formula & space group & method & result \\
\hline
Cl1 Sc1 Te1 & C2/m, no. 12 & r2SCAN+rVV10 & energy separation between the highest and second-highest valence bands at the VBM k-point 0.45 eV; minimum energy separation to the next conduction band for states near the CBM 0.05 eV; minimum energy spacing between the highest and second-highest valence bands near the band edge 0.28 eV; mh* (lightest in-plane direction) 0.26 m_e; in-plane m*h,max/m*h,min 5.1 \\
Al1 Pt2 Sc1 & Fm-3m, no. 225 & r2SCAN meta-GGA & net magnetization 0.00 μB per atom \\